DFT results

threefold F in HfO2, 3 nm on 1.6 nm of SiO2 with a dipole of +0.4 V by PBEsol -> equivalent oxide thickness 2.28 nm